First-principles data

Crystal & Space group & System & measured & Method & Remark & Result \\
\hline
RhNi$_2$Cu$_2$Al$_5$ & No. 8 & - & - & GGA-PBEsol & - & a 11.77 Å; b-axis lattice constant 4.046 Å; lattice parameter c 6.744 Å; calculated density 5.953 g/cm^3; average distance from each atom to its closest neighbor 2.421 Å; lattice parameter β (conventional cell) 123.1 ° \\
Fe$_2$PtNi$_9$ & No. 123 & -2% uniaxial deformation along [100] & - & GGA-PBE & - & density of electronic states g(E) within roughly 0.4 eV on either side of the Fermi level 1.091 states/eV per atom; spin polarisation in the vicinity of the Fermi level -54.33 %; largest atomic spin magnetic moment 2.891 μB; strain energy 2.131 meV atom⁻¹; σ$_{uniaxial}$ (tensile > 0) -2.853 GPa \\
ordered Na$_{0.5}$Li$_{0.5}$BiO$_3$ & No. 146 & - & - & PW91 & doubtful & hole effective mass (harmonic mean over directions) 4.787 mₑ \\
Zr3Mo3GaSn & R3 & +1.5% uniaxial strain along [1-100] & - & MACE-MPA-0 (machine-learned potential) & - & V/N 18.5 Å³/atom \\
ordered BiSbS$_{1.5}$Te$_{1.5}$ & No. 160 & - & - & HSE & - & computed VBM–CBM gap 0.62 eV \\
AuScNI & No. 160 & same cell size and shape as AuGaNI & - & rev-vdW-DF2 & - & density of electronic states g(E) within roughly 0.2 eV on either side of the Fermi level 1.042 states/eV per atom; average v$_F$ 2.661 10⁵ m/s \\
CrNbS$_2$O$_{10}$ & No. 75 & - & - & GGA-PBEsol & - & formation energy from the elements -1.70 eV per atom \\
pyrite-type palladium diarsenide & - & - & - & PET-OMat-S (machine-learned potential) & without LO-TO splitting & ω$_{max}$(Γ) 252 cm-1 \\
Ba$_2$MnHgS$_4$ & No. 123 & - & - & GGA-PBE & - & a 4.725 Å; lattice parameter c 10.79 Å; calculated density 4.539 g/cm^3; average distance from each atom to its closest neighbor 2.581 Å; shortest center-to-vertex distance in the Hg coordination polyhedron 2.402 Å; first-shell Hg bond distance (max.) 2.402 Å \\
WMoO6 & P21/m & +3% biaxial strain in the (001) plane & - & PBE0@PBE & - & computed direct band gap 4.806 eV \\
CaAl$_2$ZrO$_6$ & No. 121 & under an applied pressure of 5 GPa & - & PBE+rVV10L & - & computed direct band gap 2.744 eV \\
W3Ag & P2/m & - & - & GGA-PBE & - & isotropic Poisson ratio (VRH) 0.360; longitudinal acoustic velocity (polycrystalline average) 4.474 km s⁻¹; polycrystalline shear wave velocity 2.092 km s⁻¹; Debye temperature from elastic constants 275.7 K \\
Ba2ZnBi2 & Ibam & - & - & HSE06@PBE & - & computed VBM–CBM gap 0.50 eV \\
TiCo$_2$Be & No. 225 & - & - & GGA-PBE & doubtful & density of electronic states g(E) within roughly 0.2 eV on either side of the Fermi level 0.174 states/eV per atom \\
Ta$_2$W$_3$N$_5$ & No. 8 & ε$_{biax}$ = +3% in the (010) plane, all other strains zero & - & r²SCAN & - & average distance from each atom to its closest neighbor 2.238 Å; shortest center-to-vertex distance in the Ta coordination polyhedron 2.236 Å; first-shell Ta bond distance (max.) 2.289 Å \\
perovskite-type GdRh$_3$B & - & -3.6% uniaxial deformation along [001] & - & MACE-MPA-0 (machine-learned potential) & - & strain energy 14.80 meV atom⁻¹; σ$_{uniaxial}$ (tensile > 0) -8.928 GPa \\
B1 silver chloride & - & - & shear modulus 7.94 GPa (rock salt, 295 K, Hill average of single-crystal elastic constants, ultrasonic pulse), Young's modulus 20 GPa, C11 60.1 GPa (single crystal, 293 K, ultrasonic), C12 36.11 GPa (NaCl type, single crystal, 300 K), C44 6.25 GPa (NaCl structure, single crystal, 298 K), Poisson's ratio 0.4 (face centered cubic) & SevenNet-0 (machine-learned potential) & - & polycrystalline shear modulus in the Voigt-Reuss-Hill approximation 2.28 GPa; Young's modulus (Voigt–Reuss–Hill average) 6.72 GPa; single-crystal elastic constant C11 41.78 GPa; single-crystal elastic constant C12 38.46 GPa; single-crystal elastic constant C44 2.83 GPa; isotropic Poisson ratio (VRH) 0.472 \\
ordered Sc$_{0.5}$In$_{0.5}$N & No. 166 & - & - & PW91 & without LO-TO splitting & ω$_{max}$(Γ) 564 cm-1 \\
HfIr$_3$Rh$_3$As$_4$ & No. 38 & (100)-plane biaxial strain: +1% & - & GGA-PBE & - & V/N 16.0 Å³/atom \\
Pb$_2$NbTiO$_6$ & No. 123 & - & - & GGA-PBEsol & doubtful: the k-mesh, or the interpolation on it, may be too coarse & density of electronic states g(E) within roughly 0.2 eV on either side of the Fermi level 0.230 states/eV per atom \\
AgInOS & No. 160 & - & - & BLYP & - & formation energy from the elements -0.58 eV per atom \\
Mo$_3$Ag & No. 221 & - & - & GGA-PBE & - & density of electronic states g(E) within roughly 0.2 eV on either side of the Fermi level 0.626 states/eV per atom; average v$_F$ 6.200 10⁵ m/s \\
2H-tungsten ditelluride & - & - & WTe2 (1T'): band gap 0.06 eV (monolayer, film, epitaxial, approximate, spin-orbit gap, STS and ARPES) & HSE06@PBE & - & computed VBM–CBM gap 1.15 eV \\
ordered CuAl$_{0.5}$Ga$_{0.5}$O$_2$ & No. 44 & - & - & r²SCAN & - & conduction-band effective mass 0.57 mₑ \\
La$_2$Ag$_2$Ge$_3$O$_{10}$ & No. 139 & - & - & LDA & - & V/N 11.6 Å³/atom \\
ordered ZrMo$_{0.5}$W$_{0.5}$Fe$_4$ & No. 156 & - & - & PET-OMat-S (machine-learned potential) & - & V/N 13.2 Å³/atom \\
ordered TaSi$_{1.5}$Ge$_{1.5}$C & No. 160 & - & - & SCAN & - & density of electronic states g(E) within roughly 0.2 eV on either side of the Fermi level 0.495 states/eV per atom \\
lithium aluminum disulfide & No. 156 & - & - & MACE-MPA-0 (machine-learned potential) & - & polycrystalline shear modulus in the Voigt-Reuss-Hill approximation 18.42 GPa; Young's modulus (Voigt–Reuss–Hill average) 48.42 GPa; single-crystal elastic constant C11 84.31 GPa; single-crystal elastic constant C12 38.10 GPa; single-crystal elastic constant C13 21.65 GPa; single-crystal elastic constant C33 66.40 GPa \\
titanium dioxide & No. 152 & - & TiO2 (phase not stated): band gap 3.2 eV & HSEsol & - & computed VBM–CBM gap 4.93 eV \\
CaTiAsBr & No. 25 & same cell size and shape as CaTiAsI & - & revPBE & - & net magnetic moment μ 0.50 Bohr magnetons per atom \\
merenskyite (palladium ditelluride) & - & -2% uniaxial deformation along [1$\bar{1}$00] & - & MACE-MPA-0 (machine-learned potential) & without LO-TO splitting & ω$_{max}$(Γ) 156 cm-1 \\
CuAl4 & C2/m & at 10 GPa & - & LDA & - & V/N 13.5 Å³/atom \\